DFT results

Ru(0001) (clean surface), reaction Ru(C6H6)(chd) → C12H13Ru* + H* (by C-H scission; Ru(C6H6)(chd) = (benzene)(1,3-cyclohexadiene)ruthenium), 1.01 nm² supercell by r2SCAN+rVV10 (remark: crowded by its periodic images) => Bader charge on the reacting Ru atom in the transition state 0.10 e, Bader charge on the reacting C atom in the transition state -0.29 e, Bader charge on the reacting H atom in the transition state -0.05 e